First-principles data

[r2SCAN+U] potassium copper zinc fluoride K4CuZn3F12 [I4/mmm]: electrons per atom (filled shells, K 3p) = 6.0, band centre from the valence band top (filled shells, K 3p) = -11.37 eV, electrons per atom (filled shells, Cu 3d) = 9.1, band centre from the valence band top (filled shells, Cu 3d) = -3.52 eV, electrons per atom (filled shells, Zn 3d) = 10, band centre from the valence band top (filled shells, Zn 3d) = -3.92 eV